First-principles data

HSE06 hybrid DFT gives Cs2PoBr2Cl4 [No. 139] (remark: doubtful: it includes the strain energy of another functional's geometry) an alloy formation enthalpy from the Fm-3m parent compounds Cs2PoBr6 and Cs2PoCl6 of 2.265 meV atom⁻¹.